At the r2SCAN+rVV10 level, TiCs4GeO6 [Cmc2_1] shows a density of 4.81 g/cc, a ΔE vs. competing phases of -3 meV per atom and an energy of cohesion of 4.75 eV/atom. At the r2SCAN level, NiNbB2 [Pnma] shows a V/N of 9.6 Å³/atom. At the r2SCAN level, TiLi6Si2O9 [Cmc2_1] shows a density of 2.64 g/cc and a ΔE vs. competing phases of 30 meV per atom. At the r2SCAN level, InNaTe2 [I-42d] shows a formation enthalpy of -0.75 eV/atom. According to PBEsol, IrLiO3 [R3c] (wavelength: 633, thickness: 200) has a polarization-dependent reflectance difference (633 nm) of 12 points. At the anisotropic Eliashberg theory in PBEsol level, LuLa7 [Fm-3m] shows a critical temperature within the anisotropic Migdal–Eliashberg formalism of 8.1 K. At the r2SCAN level, zinc blende BeS [F-43m] shows a formation enthalpy of -1.22 eV/atom. Experimentally, it has a formation enthalpy of -56.1 kcal/mol (sphalerite, powder). According to HSE06, LaBrCl2 [P21/m] has a theoretical direct gap Eg^dir of 5.15 eV.